Calculated properties

| Compound | Symmetry | System | Method | Remark | Result |
|---|---|---|---|---|---|
| Rb₂Ca₂SbBi | P4mm, no. 99 | - | AK13 | doubtful | hole effective mass m_h* harmonically averaged over directions 5.261 mₑ |
| Ba₃SiO₅ | P-43m, no. 215 | - | TM | doubtful | hole effective mass m_h* harmonically averaged over directions 1.038 mₑ |
| Pb₂AlTaO₆ | R-3, no. 148 | - | AM05 | - | hole effective mass m_h* harmonically averaged over directions 0.437 mₑ |
| LiScSn₂O₆ | R3, no. 146 | - | DFT-PBEsol | doubtful | hole effective mass m_h* harmonically averaged over directions 3.527 mₑ |
| ordered Rb₀.₅K₁.₅Po | P-4m2, no. 115 | - | HLE17 | doubtful | hole effective mass m_h* harmonically averaged over directions 3.546 mₑ |
| BaSO₄ | I4₁/amd, no. 141 | - | DFT-r2SCAN | doubtful | hole effective mass m_h* harmonically averaged over directions 5.483 mₑ |
| CdIn₄P₄S | R3m, no. 160 | - | DFT-PBEsol | - | hole effective mass m_h* harmonically averaged over directions 0.138 mₑ; Hill shear modulus 29.11 GPa; aggregate Young's modulus Y (VRH) 76.03 GPa; second-order elastic constant C11 111.7 GPa; second-order elastic constant C12 45.54 GPa |
| BaSrLa4Zn2O10 | I422 | - | TASK | - | hole effective mass m_h* harmonically averaged over directions 1.122 mₑ |
| GaAl₂BAs₄ | Amm2, no. 38 | - | DFT (LDA) | - | hole effective mass m_h* harmonically averaged over directions 0.181 mₑ |
| ordered Na₀.₅Li₀.₅CsS | C2/m, no. 12 | - | DFT-HSE06 | doubtful | hole effective mass m_h* harmonically averaged over directions 1.128 mₑ |
| Li3CuCl4 | R3m | - | DFT-PBEsol | - | hole effective mass m_h* harmonically averaged over directions 1.392 mₑ; Hill shear modulus 8.94 GPa; aggregate Young's modulus Y (VRH) 24.55 GPa; second-order elastic constant C11 49.80 GPa; second-order elastic constant C12 28.18 GPa |
| ScAgSe₂ | P3m1, no. 156 | - | DFT-r2SCAN | - | hole effective mass m_h* harmonically averaged over directions 0.359 mₑ |
| SrYAgTe₃ | Cmcm, no. 63 | - | DFT-PBEsol | - | hole effective mass m_h* harmonically averaged over directions 0.264 mₑ; Hill shear modulus 13.57 GPa; aggregate Young's modulus Y (VRH) 36.68 GPa; Poisson's ratio ν_H in the Hill approximation 0.351; longitudinal acoustic velocity (polycrystalline average) 3.078 km/s |
| KAgTe | P6₃/mmc, no. 194 | - | DFT-r2SCAN | - | hole effective mass m_h* harmonically averaged over directions 0.182 mₑ |
| ordered TiPdGe₀.₅Si₀.₅ | R3m, no. 160 | - | DFT-r2SCAN | - | hole effective mass m_h* harmonically averaged over directions 0.824 mₑ |
| Sc₃Al₃P₂O₆ | C2/m, no. 12 | - | r²SCAN+D3(BJ)-ATM | - | hole effective mass m_h* harmonically averaged over directions 0.559 mₑ; highest zone-center phonon frequency of the computed cell 650.2 cm⁻¹ |
| Cs₃OI | Pm-3m, no. 221 | - | WC | - | hole effective mass m_h* harmonically averaged over directions 0.915 mₑ |
| ScSbO₄ | I4₁/a, no. 88 | - | r²SCAN+D3(BJ) | doubtful | hole effective mass m_h* harmonically averaged over directions 2.711 mₑ |
| Ba₂CaB₂O₆ | R-3m, no. 166 | - | DFT-r2SCAN | - | hole effective mass m_h* harmonically averaged over directions 1.606 mₑ |
| ordered Mg₀.₅Zn₀.₅O | R3m, no. 160 | +2% biaxial strain in the (0001) plane, other dimensions held | GLLB-SC | doubtful | hole effective mass m_h* harmonically averaged over directions 0.898 mₑ |
| CsRb2YI6 | R3 | - | DFT-HSE06 | doubtful | hole effective mass m_h* harmonically averaged over directions 5.936 mₑ |
| ordered Ga₀.₅Al₀.₅Sb | I-42d, no. 122 | - | DFT-PBEsol | - | hole effective mass m_h* harmonically averaged over directions 0.104 mₑ; Hill shear modulus 30.02 GPa; aggregate Young's modulus Y (VRH) 75.79 GPa; energy relative to the P-4m2 phase -3.78 meV per atom; Poisson's ratio ν_H in the Hill approximation 0.262 |
| B₂Al₂NAs₃ | C2, no. 5 | - | MS1 | - | hole effective mass m_h* harmonically averaged over directions 0.264 mₑ |
| ScAlO₃ | R3c, no. 161 | - | DFT-r2SCAN | - | hole effective mass m_h* harmonically averaged over directions 1.140 mₑ; highest zone-center phonon frequency of the computed cell 719.4 cm⁻¹ |
| AuAlS₂ | P3m1, no. 156 | - | r²SCAN+D4 | - | hole effective mass m_h* harmonically averaged over directions 0.570 mₑ |
| ZnCd3Te3Se | R3m | - | HLE17 | - | hole effective mass m_h* harmonically averaged over directions 0.319 mₑ |
| ScTaN₂O | Ima2, no. 46 | - | DFT-r2SCAN | - | hole effective mass m_h* harmonically averaged over directions 0.418 mₑ |
| BaSbAsO6 | P312 | - | DFT-PBEsol | doubtful | hole effective mass m_h* harmonically averaged over directions 3.196 mₑ |
| SrMg₅P₄ | P-3m1, no. 164 | - | DFT-r2SCAN | - | hole effective mass m_h* harmonically averaged over directions 0.364 mₑ |
| Cd₂Mg₅O₇ | R3m, no. 160 | - | DFT-r2SCAN | - | hole effective mass m_h* harmonically averaged over directions 1.179 mₑ |
| Mg₂AgAlSe₄ | I-42m, no. 121 | - | TPSS | - | hole effective mass m_h* harmonically averaged over directions 1.601 mₑ |
| Li2InAlSe4 | I-4 | - | DFT-PBEsol | - | hole effective mass m_h* harmonically averaged over directions 0.579 mₑ; Hill shear modulus 15.04 GPa; aggregate Young's modulus Y (VRH) 39.62 GPa; second-order elastic constant C11 48.22 GPa; second-order elastic constant C12 25.86 GPa; second-order elastic constant C13 31.98 GPa |